Computed values

compound  space group  system  method  remark  result
Nb2WMo  Cmm2  -  rev-vdW-DF2  -  average volume per atom 16.7 Å³/atom
CsYIn2I4Br2  P1  +2% uniaxial strain along [001], other dimensions held  r2SCAN  without LO-TO splitting  maximum zone-center phonon frequency (no LO-TO splitting) 175 cm⁻¹
PtCu$_2$  P$\bar{3}$m1  -  HSE06  -  calculated E$_g$ 0.00 eV
SrHfPt$_2$  P4/mmm  -  r2SCAN  -  lowest optical phonon frequency at Γ (imaginary shown as negative) 72.59 cm⁻¹
MnRh$_2$Sn  I4/mmm  -  rev-vdW-DF2  -  E$_{form}$ -0.40 eV per atom
Co$_3$PdMn$_4$  Im$\bar{3}$m  in the Co$_3$NiMn$_4$ lattice  r2SCAN  -  calculated E$_g$ 0.00 eV
RbKAuSb  P2$_1$/m  in the RbKAuAs lattice  DD-RSH-CAM  -  calculated direct band gap 1.889 eV
CdSbO$_2$I  P2$_1$/m  -  r2SCAN  -  K$_0$ 55 GPa
BAl$_2$P$_2$As  I$\bar{4}$m2  -  PBEsol  -  polycrystalline transverse sound velocity 4.152 km/s; Debye temperature from elastic constants 525.2 K
Pb$_3$SrTa$_2$O$_9$  P6$_3$/m  -  PBEsol  -  c$_{33}$ 104.0 GPa; c$_{44}$ 13.45 GPa; frequency of the highest optical mode at Γ in the computed cell 791.5 cm⁻¹; ν$_{VRH}$ 0.394; aggregate compressional wave velocity V$_P$ 3.724 km/s; polycrystalline transverse sound velocity 1.556 km/s
SrNiSi  P4/nmm  -  PBEsol  -  basal-plane ρλ 12.29 10⁻¹⁶ Ω m²; ρλ along the c-axis 22.05 10⁻¹⁶ Ω m²; ν$_{VRH}$ 0.202; aggregate compressional wave velocity V$_P$ 3.717 km/s; polycrystalline transverse sound velocity 2.272 km/s; Debye temperature from elastic constants 264.8 K
LiFeF6  P312  on the lattice of LiRuF6  GAM  -  lowest optical phonon frequency at Γ (imaginary shown as negative) 93.42 cm⁻¹
InGaTe$_3$  Cmc2$_1$  under uniaxial strain of +3% in the [100] direction  PET-MAD-S 1.6+D3(BJ) (machine-learned potential)  -  strain energy per atom 4.491 meV/atom; σ (uniaxial, tension positive) 1.463 GPa
HfCuSn  P63mc  -  r2SCAN  -  E$_{form}$ -0.29 eV per atom
PbPtWO6  P312  -  r²SCAN0+SOC  -  calculated direct band gap 3.961 eV
MgPtSi  P4/nmm  in the MgNiSi lattice  OFR2  -  DOS near E$_F$ (about ±0.2 eV) 0.361 states/eV per atom